Relaxed structures from a DFT study of the aqueous equilibrium [Ir(H2O)6]³⁺ + C2H3N3 ⇌ [Ir(C2H3N3)(H2O)5]³⁺ + H2O; ligand, in any protonation state: 1,2,4-triazole

They can include metastable forms and fragments. Learned potentials proposed many of the starting structures.

A dissolved species (2 C, 13 H, 1 Ir, 3 N and 5 O atoms, charge +3, singlet), relaxed in B3LYP-D4 in a continuum of water:
24
pbc="F F F"
Ir 0.646 0.591 -0.084
C -2.253 -2.206 -0.47
N -2.599 -1.823 0.789
C -1.732 -0.861 1.16
N -0.894 -0.676 0.157
N -1.214 -1.516 -0.872
H -2.773 -2.971 -1.043
H -1.729 -0.337 2.113
O -0.604 2.087 -0.753
O 0.451 1.34 1.835
O 1.935 -0.857 0.623
O 2.249 1.917 -0.355
O 0.777 -0.113 -2.015
H -3.37 -2.19 1.351
H -1.333 2.293 -0.138
H -1.021 1.89 -1.613
H 0.707 0.702 2.527
H 1 2.132 1.984
H 1.995 -1.644 0.05
H 2.85 -0.542 0.743
H 2.061 2.626 -0.996
H 3.071 1.491 -0.661
H 1.654 -0.474 -2.244
H 0.127 -0.858 -2.087

A dissolved species (2 C, 13 H, 1 Ir, 3 N and 5 O atoms, charge +3, singlet), relaxed in B3LYP-D4 in a continuum of water:
24
pbc="F F F"
Ir 0.509 -0.638 0.096
C -1.502 2.869 0.295
N -2.283 2.316 -0.671
C -1.782 1.092 -0.931
N -0.734 0.921 -0.146
N -0.55 2.031 0.628
H -1.658 3.86 0.718
H -2.173 0.381 -1.655
O -0.422 -1.696 -1.418
O 1.861 -2.214 0.388
O 1.373 0.431 1.632
O 1.816 0.135 -1.3
O -0.826 -1.439 1.448
H 1.84 -2.593 1.286
H 0.092 -1.712 -2.247
H -0.582 -1.266 2.376
H 2.331 0.576 1.522
H 2.719 -0.225 -1.212
H -3.097 2.742 -1.119
H 0.941 1.322 1.628
H 1.728 -2.963 -0.222
H 1.913 1.106 -1.276
H -0.596 -2.628 -1.191
H -0.92 -2.407 1.37

A dissolved species (2 C, 13 H, 1 Ir, 3 N and 5 O atoms, charge +3, singlet), relaxed in B3LYP-D4 in a continuum of water:
24
pbc="F F F"
Ir 0.284 -0.674 0.401
C -0.371 2.644 -1.821
N -1.403 2.851 -0.96
C -1.401 1.823 -0.088
N -0.401 1.027 -0.42
N 0.252 1.535 -1.507
H -0.115 3.311 -2.643
H -2.097 1.682 0.736
O 1.438 0.459 1.683
O 1.061 -2.416 1.277
O -1.223 -0.676 1.818
O -0.923 -1.811 -0.824
O 1.803 -0.598 -0.987
H -2.057 3.636 -0.966
H 2.296 0.717 1.298
H 1.646 -0.003 2.517
H 0.479 -3.195 1.215
H 1.918 -2.691 0.905
H -0.967 -1.102 2.657
H -2.028 -1.139 1.517
H -0.582 -2.715 -0.963
H -1.071 -1.442 -1.715
H 1.863 -1.391 -1.552
H 1.598 0.168 -1.581

A dissolved species (2 C, 13 H, 1 Ir, 3 N and 5 O atoms, charge +3, singlet), relaxed in B3LYP-D4 in a continuum of water:
24
pbc="F F F"
Ir 0.506 -0.648 0.093
C -1.516 2.851 0.324
N -2.28 2.316 -0.666
C -1.773 1.097 -0.94
N -0.738 0.913 -0.141
N -0.569 2.009 0.657
H -1.681 3.834 0.762
H -2.151 0.4 -1.684
O -0.429 -1.698 -1.425
O 1.86 -2.223 0.377
O 1.368 0.411 1.636
O 1.809 0.135 -1.3
O -0.832 -1.461 1.437
H 1.881 -2.567 1.288
H -0.014 -1.56 -2.297
H -0.66 -1.189 2.358
H 2.324 0.569 1.521
H 2.704 -0.248 -1.237
H -3.087 2.749 -1.119
H 0.927 1.298 1.646
H 1.696 -2.994 -0.197
H 1.928 1.102 -1.251
H -0.441 -2.663 -1.283
H -0.832 -2.436 1.44

A dissolved species (2 C, 13 H, 1 Ir, 3 N and 5 O atoms, charge +3, singlet), relaxed in B3LYP-D4 in a continuum of water:
24
pbc="F F F"
Ir 0.514 -0.635 0.092
C -1.493 2.874 0.279
N -2.281 2.315 -0.678
C -1.783 1.089 -0.932
N -0.73 0.922 -0.152
N -0.541 2.038 0.612
H -1.645 3.869 0.695
H -2.179 0.373 -1.648
O -0.412 -1.683 -1.433
O 1.869 -2.209 0.385
O 1.376 0.436 1.627
O 1.823 0.136 -1.303
O -0.821 -1.438 1.444
H 1.851 -2.582 1.286
H 0.192 -1.897 -2.169
H -0.577 -1.26 2.372
H 2.335 0.578 1.522
H 2.73 -0.206 -1.197
H -3.096 2.739 -1.125
H 0.948 1.33 1.618
H 1.732 -2.962 -0.219
H 1.902 1.109 -1.297
H -0.807 -2.528 -1.149
H -0.907 -2.407 1.37

A dissolved species with 12 outer waters (2 C, 37 H, 1 Ir, 3 N and 17 O atoms, charge +3, singlet), relaxed in B3LYP-D4 in a continuum of water:
60
pbc="F F F"
Ir 0.324 0.002 -0.094
C -1.572 3.613 0.03
N -2.607 2.878 -0.448
C -2.139 1.626 -0.615
N -0.869 1.61 -0.253
N -0.502 2.861 0.158
H -1.631 4.674 0.267
H -2.719 0.78 -0.973
O -0.572 -0.825 -1.755
O 1.529 -1.705 0.09
O 1.244 0.848 1.552
O 1.693 0.808 -1.42
O -1.028 -0.745 1.265
H 1.922 -1.839 0.994
H 0.117 -1.297 -2.312
H -0.673 -1.467 1.865
H 2.255 0.736 1.509
H 2.533 0.276 -1.438
H -3.595 3.162 -0.62
H 1.072 1.806 1.588
H 1.06 -2.551 -0.172
H 1.969 1.742 -1.15
H -1.244 -1.537 -1.547
H -1.947 -0.98 0.966
O -3.55 -1.374 0.601
H -4.045 -1.774 1.332
H -4.17 -0.733 0.164
O 3.834 -0.755 -1.085
H 4.464 -1.136 -1.715
H 3.229 -1.474 -0.811
O 4.339 3.185 1.227
H 5.177 3.481 0.838
H 4.242 3.707 2.04
O 2.693 -1.906 2.501
H 3.335 -2.627 2.593
H 3.222 -1.086 2.428
O -5.331 3.069 -0.866
H -5.884 3.504 -0.197
H -5.665 3.393 -1.719
O -0.009 -2.523 2.915
H 0.944 -2.294 2.951
H -0.338 -2.393 3.818
O 0.298 -3.845 -0.831
H -0.666 -3.647 -0.883
H 0.383 -4.709 -0.4
O -5.326 0.233 -0.665
H -5.31 1.213 -0.729
H -5.461 -0.075 -1.574
O 1.193 -2.325 -3.057
H 1.067 -3.055 -2.416
H 2.093 -2.002 -2.89
O 2.226 3.252 -0.64
H 1.363 3.346 -0.182
H 2.916 3.274 0.058
O -2.221 -2.839 -1.212
H -2.833 -2.433 -0.547
H -2.774 -3.153 -1.944
O 3.809 0.491 1.441
H 3.995 0.116 0.553
H 4.141 1.419 1.416
